DFT (r2SCAN) predicts that P substituting for Sn in CaSnO3 [R-3] (1 in 8) has a substitutional energy of 2.14 eV.